First-principles data

Compound; Space group; System; Theory; Result
TaNi3Ge2; P63/mmc; -; DFT (r2SCAN); electronic DOS in a window of about ±0.4 eV centered on the Fermi energy 0.544 states/eV per atom
AlB2N3; C2/m; at a pressure of 0.5 GPa; rev-vdW-DF2; computed bandgap 2.80 eV